1. In-Ga-O in the amorphous phase (In:Ga at. ratio 1:2), O atom (neighbours Ga at 1.88 Å (which has 5 O), Ga at 2.02 Å (6 O), In at 2.17 Å (6 O), In at 2.33 Å (6 O); 2.68 Å from the defect) at an O vacancy (charge +2; the missing O was bonded to 1 In and 2 Ga; nearest metals Ga at 2.1 Å, In at 2.1 Å, Ga at 2.2 Å, Ga at 2.6 Å and Ga at 3.4 Å), convolved with a 1 eV broadening function, energies calibrated on the observed peak of ZnO: LAK with a full core hole on r²SCAN geometries (remark: not checked against measurements; a learned potential made the glass; includes a lasting rearrangement of the glass) O K-edge σ_abs at peak 1 of 4 1.13 Mb, O K-edge absorption cross section at the 2nd of 4 peaks 0.59 Mb, O K-edge XANES peak cross-section (peak 3 of 4) 0.62 Mb, maximum cross-section of the 4th of 4 peaks in the O K-edge absorption spectrum 0.35 Mb
2. amorphous InGaZnO4 (cooled at 3 K/ps), O atom (neighbours Ga at 1.83 Å (which has 5 O), In at 2.08 Å (6 O), In at 2.12 Å (5 O)), defect-free, quenched sample 5, 1 eV broadening, energy scale calibrated to ZnO's measured peak: LAK with a full core hole on r²SCAN geometries (remark: not checked against measurements; a learned potential made the glass) O K-edge σ_abs at peak 1 of 3 0.81 Mb, O K-edge absorption cross section at the 2nd of 3 peaks 0.86 Mb, O K-edge XANES peak cross-section (peak 3 of 3) 0.79 Mb